Calculated properties

Within vdW-DF2, Al3 As2 In2 Sb3 (space group No. 8) (remark: doubtful: it includes the strain energy of another functional's geometry) is found to have a mixing energy relative to In5As2Sb3 and Al5As2Sb3 in the Cm structure of 6.577 meV/atom.

Al1 As2 In4 Sb3 (space group No. 8) was studied in HSE06 (remark: doubtful: it includes the strain energy of another functional's geometry), where its mixing energy relative to In5As2Sb3 and Al5As2Sb3 in the Cm structure equals 2.634 meV/atom.